- amorphous HfO2 surface with an OH density of 6.7 nm⁻², reaction O-H* + HfCpCl3 → O-Hf(C5H5)Cl2* + HCl (HfCpCl3 = trichloro(cyclopentadienyl)hafnium) at a full inhibitor layer of acetylacetone (enol) (bound by Hacac + OH* → C5H7O2* + H2O; 3.3 per nm²), surface cell area 1.19 nm², p = 10 Pa: transition-state theory on HSE06-D3(BJ)//r²SCAN+rVV10 (remark: not checked against measurements; a surface atom is drawn up, over an unknown barrier; an unconfirmed saddle; one patch of a glass that a learned potential made; with estimated vibrations) log10 of the rate constant of the reaction from the adsorbed state in s⁻¹ (250 °C) -10.0
- clean TiN(100) surface, reaction CCTBA → Co2(CO)6* + C6H10* (CCTBA = dicobalt hexacarbonyl tert-butylacetylene) at a full inhibitor layer of butanethiol (bound by BuSH → C4H9S* + ½ H2; 5.6 per nm²), surface cell area 1.78 nm², p = 10 Pa: transition-state theory on rev-vdW-DF2//r²SCAN+rVV10 (remark: not checked against measurements; a structure isn't fully relaxed; a surface atom is drawn up, over an unknown barrier; from a constrained structure, not a true saddle; its electronic state is in doubt; the reference layer relaxed to a lower form; with estimated vibrations) log10 of the rate constant of the reaction from the adsorbed state in s⁻¹ (250 °C) -54.1
- amorphous SiO2 surface with an OH density of 4.1 nm⁻², reaction O-H* + Ir(MeCp)(chd) → O-Ir(MeCp)(chd·H)* (Ir(MeCp)(chd) = (1,3-cyclohexadiene)(methylcyclopentadienyl)iridium) at a full inhibitor layer of (dimethylamino)trimethylsilane (bound by SiMe3(NMe2) + H* → SiC3H9* + C2H7N; 2.8 per nm²), surface cell area 1.45 nm², p = 10 Pa: transition-state theory on rev-vdW-DF2//r²SCAN+rVV10 (remark: not checked against measurements; from a constrained structure, not a true saddle; one patch of a glass that a learned potential made; the slab has a lower form; with estimated vibrations) log10 of the rate constant of the reaction from the adsorbed state in s⁻¹ (250 °C) -40.0
- a-Si3N4 slab terminated by NH2 (4.3 nm⁻²) and NH (4.3 nm⁻²), reaction N-H* + APTES → N-Si(OEt)2(C3H8N)* + EtOH (APTES = (3-aminopropyl)triethoxysilane), surface cell area 1.16 nm², p = 10 Pa: transition-state theory on rev-vdW-DF2//r²SCAN+rVV10 (remark: this method missed its lab check on sticking probabilities; a higher saddle may lie on the way; an unconfirmed saddle; an upper limit; crowded by its periodic images; from a constrained structure, not a true saddle; its edge-sharing tetrahedra may be unusually reactive; one patch of a glass that a learned potential made; the slab has a lower form; with estimated vibrations) log10 of the rate constant of the reaction from the adsorbed state in s⁻¹ (250 °C) -0.8
- clean (110) facet of W, reaction [C8H17S]* + HfCp(NMe2)3 → NMe2* + [C8H17S]Hf(C5H5)(NMe2)2 (HfCp(NMe2)3 = (cyclopentadienyl)tris(dimethylamido)hafnium) at a full inhibitor layer of 1-octanethiol (bound by OctSH → C8H17S* + ½ H2; 6.1 per nm²), less one molecule per cell,, surface cell area 1.48 nm², p = 10 Pa: transition-state theory on rev-vdW-DF2//r²SCAN+rVV10 (remark: not checked against measurements; an inhibitor lifts off the surface, over an unknown barrier; from a constrained structure, not a true saddle; with estimated vibrations) log10 of the rate constant of the reaction from the adsorbed state in s⁻¹ (250 °C) -56.1
- bare Cu(111), reaction Ru(tmm)(CO)3 → Ru(CO)3* + tmm* (Ru(tmm)(CO)3 = tricarbonyl(trimethylenemethane)ruthenium) at a full inhibitor layer of 1,2,4-triazole (bound by triazole → C2H2N3* + ½ H2; 5.4 per nm²), 1.48 nm² cell, gas at 10 Pa: transition-state theory on rev-vdW-DF2//r²SCAN+rVV10 (remark: not checked against measurements; a lower path may exist; from a constrained structure, not a true saddle; the inhibitors move aside, over an unknown barrier; with estimated vibrations) log10 of the rate constant of the reaction from the adsorbed state in s⁻¹ (250 °C) -8.0
- clean (0001) facet of Ru, reaction Ru(tmm)(CO)3 → C7H5O3Ru* + H* (by C-H scission; Ru(tmm)(CO)3 = tricarbonyl(trimethylenemethane)ruthenium) at a full inhibitor layer of butanoic acid (bound by nPrCOOH → C4H7O2* + ½ H2; 6.3 per nm²), surface cell area 1.57 nm², p = 10 Pa: transition-state theory on optB88-vdW//r²SCAN+rVV10 (remark: not checked against measurements; from a constrained structure, not a true saddle; the inhibitors move aside, over an unknown barrier; with estimated vibrations) log10 of the rate constant of the reaction from the adsorbed state in s⁻¹ (250 °C) -58.5
- clean (110) facet of Mo, reaction [C4H12O3Si]* + Mo(CO)6 → [C4H12O3Si]Mo(CO)5* + CO at a full inhibitor layer of butyltrihydroxysilane (bound by Si(nBu)(OH)3 → SiC4H11O3* + ½ H2; 5.2 per nm²), less one molecule per cell,, surface cell area 1.54 nm², p = 10 Pa: transition-state theory on rev-vdW-DF2//r²SCAN+rVV10 (remark: not checked against measurements; from a constrained structure, not a true saddle; the reference layer relaxed to a lower form; with estimated vibrations) log10 of the rate constant of the reaction from the adsorbed state in s⁻¹ (250 °C) -37.2
- native oxide of molybdenum, modeled as amorphous MoO3 with 4.1 OH per nm², reaction O-H* + Ru(EtCp)2 → O-Ru(EtCp)* + EtCpH (Ru(EtCp)2 = bis(ethylcyclopentadienyl)ruthenium) at a full inhibitor layer of ethanol (bound by EtOH + OH* → C2H5O* + H2O; 3.4 per nm²), less one molecule per cell,, surface cell area 1.46 nm², p = 10 Pa: transition-state theory on rev-vdW-DF2//r²SCAN+rVV10 (remark: not checked against measurements; from a constrained structure, not a true saddle; one patch of a glass that a learned potential made; the adsorbed precursor is ionized, so this holds only at about one per cell; with estimated vibrations) log10 of the rate constant of the reaction from the adsorbed state in s⁻¹ (250 °C) -1.2
- silicon (100) surface, 2×1 dimer reconstruction, with one hydrogen atom on each dimer atom, reaction MoO2(acac)2 → MoO2(acac)* + acac* (opening one of the surface's Si-Si bonds; MoO2(acac)2 = bis(acetylacetonato)dioxomolybdenum), surface cell area 2.36 nm², p = 10 Pa: transition-state theory on rev-vdW-DF2//r²SCAN+rVV10 (remark: this method missed its lab check on sticking probabilities; a higher saddle may lie on the way; an unconfirmed saddle; with estimated vibrations) log10 of the rate constant of the reaction from the adsorbed state in s⁻¹ (250 °C) -4.1
- hydroxylated (0001) face of hexagonal La2O3 at an areal OH density of 10.0 nm⁻², reaction Ru(tmm)(CO)3 → Ru(tmm)(CO)2* + CO (Ru(tmm)(CO)3 = tricarbonyl(trimethylenemethane)ruthenium), surface cell area 1.20 nm², p = 10 Pa: transition-state theory on rev-vdW-DF2//r²SCAN+rVV10 (remark: this method missed its lab check on sticking probabilities; a lower path may exist; includes a rearrangement of the surface; other bonds change too; the slab has a lower form; the surface has many forms, and lower ones may exist; with estimated vibrations) log10 of the rate constant of the reaction from the adsorbed state in s⁻¹ (250 °C) -3.2